When the point defect Si$_{Ga}$ in cubic Cr$_{4}$GaNb in F$\bar{4}$3m (site fraction 1/4) is calculated with AM05, the substitutional energy is -0.39 eV.
When monoclinic PtS$_{2}$Se$_{4}$SnZr in Cm is calculated with r²SCAN+rVV10, the hole effective mass m$_{h}$* harmonically averaged over directions is 0.565 m₀ and the excess enthalpy over a mechanical mixture of Cm ZrSnPtS$_{6}$ and Cm ZrSnPtSe$_{6}$ is 2.897 meV per atom.